{"compound": "cubic C(110) grown on orthorhombic ScAlN2(110) [wurtzite (10-10)], coincidence cell 2", "method": "r2SCAN+rVV10", "shortest distance across [Å]": 1.38}